Calculated properties

We ran DFT (PBEsol) on a neutral titanium monovacancy (V_Ti) (site 1 of 2) in orthorhombic Ti₂WHfO₈ in Cmm2 (24 atoms/cell) and found that its mean outward shift of the defect site's first shell of neighbours is 0.177 Å and its largest shift of a host atom is 0.331 Å. We ran DFT (PBEsol) on a neutral thallium monovacancy (V_Tl) in tetragonal TlCu₂Te₂ in I4/mmm (25 atoms/cell) and found that its mean outward shift of the defect site's first shell of neighbours is -0.013 Å and its largest shift of a host atom is 0.091 Å. When a neutral Cu vacancy in Ti2CuAl in Pmmm (32-atom cell) is calculated with DFT (PBE), the mean outward shift of the defect site's first shell of neighbours is 0.025 Å and the largest shift of a host atom is 0.118 Å. When a neutral germanium monovacancy (V_Ge) (site 6 of 7) in triclinic ordered Ge₀.₇Si₀.₃ in P1 (30 atoms/cell) is calculated with DFT (PBE), the mean outward shift of the defect site's first shell of neighbours is -0.303 Å and the largest shift of a host atom is 0.346 Å. We ran DFT (PBE) on a neutral gallium monovacancy (V_Ga) (site 1 of 2) in trigonal AlGa₂N₃ in P3m1 (24 atoms/cell) and found that its mean outward shift of the defect site's first shell of neighbours is 0.183 Å and its largest shift of a host atom is 0.197 Å. When a neutral selenium monovacancy (V_Se) (site 2 of 2) in monoclinic ordered CdSe₀.₅Te₀.₅ in P2 (24 atoms/cell) is calculated with DFT (r2SCAN), the mean outward shift of the defect site's first shell of neighbours is -0.250 Å and the largest shift of a host atom is 0.859 Å. We ran DFT (PBEsol) on a neutral germanium monovacancy (V_Ge) (site 4 of 5) in monoclinic ordered Si₀.₅Ge₂.₅N₄ in Pm (28 atoms/cell) and found that its mean outward shift of the defect site's first shell of neighbours is 0.012 Å and its largest shift of a host atom is 0.190 Å. When a neutral platinum-on-hafnium antisite (Pt_Hf) in monoclinic PtHfS₂Se₂ in Pm (24 atoms/cell) is calculated with r2SCAN+D3(BJ), the mean outward shift of the defect site's first shell of neighbours is -0.129 Å and the largest shift of a host atom is 0.256 Å.